Computed values

When thermal atomic layer deposition of Mo on Mo(110) from MoO2I2 and CH3CH2OH, with MoO2I2 dosed first (doses: 10 Pa for 2 s then 100 Pa for 10 s, with 5 s purges) is calculated with a mean-field microkinetic model on RPBE//rev-vdW-DF2 (worse than guessing on published processes) (remark: this model missed its lab check; saturation is unsure, as dense layers rebuild the surface; no growth of Mo; that may be false, as this functional puts deposition too far uphill), the net areal density of Mo atoms added per cycle at 100 °C is 0.00 atoms/nm², the net areal density of Mo atoms added per cycle at 200 °C is 0.00 atoms/nm², the net areal density of Mo atoms added per cycle at 300 °C is 0.00 atoms/nm² and the net areal density of Mo atoms added per cycle at 400 °C is 0.00 atoms/nm².